With HSE06@PBE, we obtain for the (001) surface of LiAlO2 [P41212] (9.4 Å film) an ionization energy of 7.67 eV.

Calculations on a Te₂Se(100) slab [C2] (7.2 Å slab) with r²SCAN (remark: doubtful: the k-points may have missed a band edge, or a crossing of bands) yield an ionization energy of 5.00 eV.

With HSE, we obtain for a Pb₆S₅Se(101̄0) slab [P3̄m1] (10.9 Å slab) an ionization energy of 5.13 eV.

Calculations on a Ga₂Al₃P₂As₃(010) slab [Cm] (7.9 Å slab) with LDA yield an ionization energy of 5.42 eV.

Calculations on a two-dimensional (2D) nanosheet of 2H-MoTe₂ (1L) with GGA-PBE yield an ionization energy of 4.86 eV. Experimentally, MoTe2 (P63/mmc) has an ionisation energy of 4.9 eV ((0001) face, photoemission).

Calculations on a two-dimensional (2D) nanosheet of Ge₂NBr [Pmn2₁] (1L) with r²SCAN yield an ionization energy of 5.71 eV.

Calculations on a corundum-type In₂O₃(0001) slab [R3̄c] (7.3 Å slab) with HSE06@PBE yield an ionization energy of 7.88 eV. Experiment gives In2O3 (Ia-3) an ionisation energy of 8.15 eV.

With GGA-PBE, we obtain for the (110) surface of AlSb [F-43m] (6.6 Å film) an ionization energy of 4.90 eV. As measured, it has an ionisation energy of 5.15 eV (single crystal, (110) face, photoelectric threshold).